* SrCa3FePtO8 [Amm2]: HSE06 net magnetic moment μ 0.29 μB per atom
* Zr2Ti2Fe2As3 [Amm2, No. 38]: PBEsol+DMFT largest local d moment surviving at long times in the paramagnet 0.564 Bohr magnetons, maximum instantaneous local moment of a d shell 1.850 Bohr magnetons, effective mass enhancement 1.457
* InBiS [C2/m, No. 12], ultrathin sheet, 3 layers thick: optB88-vdW ionization potential (IP) 4.97 eV
* RhHg2 [P4/mmm, No. 123], Zn_Hg, substituted fraction x = 1/16: r2SCAN+SOC density of states within about 0.4 eV of the Fermi energy 0.384 states/eV per atom
* 2H-niobium disulphide, F_S, substituted fraction x = 1/16: rVV10 substitution energy -2.17 eV
* Y2SiS [I41/amd, No. 141]: vdW-DF2 density of states within about 0.4 eV of the Fermi energy 0.249 states/eV per atom
* Ba4As2O [I4mm, No. 107], (100) face, 5.1 Å thick film: HSE06 ionization potential (IP) 2.38 eV
* ordered TaWSe3.5Te0.5 [Pm, No. 6]: rVV10 heat of formation -0.52 eV per atom
* InGaAlSb3 [Pm], Zn substituting for Al (site 2 of 2), 1 in 4: r2SCAN a 7.652 Å, lattice parameter b 4.423 Å, c-axis lattice parameter 10.95 Å, doped-site bond distance d_avg, averaged over the 4 nearest neighbours 2.647 Å, volumetric strain based on volume per atom -0.754 %
* Nb6Mo5Ge [Immm, No. 71], (001) face, 20.3 Å thick film: PBEsol specific surface energy 2.99 J/m²
* La3AlO6 [Cmc21, No. 36]: LDA computed max. energy gap near EF 4.198 eV, computed ε(lowest unoccupied) − ε(highest occupied) 4.198 eV
* HfZr4NbN6 [P3m1], Se substituting for N (site 6 of 6), 1 in 18: optB88-vdW density of states within about 0.4 eV of the Fermi energy 0.339 states/eV per atom